r²SCAN run on Nd2Ni2Al [Immm] (remark: 4f moments left out) finished: net magnetization = 0.00 μB per atom
r²SCAN run on LiAg24Ca7F48 [Cmm2] (remark: the magnetic order is undecided) finished: net magnetization = 0.01 μB per atom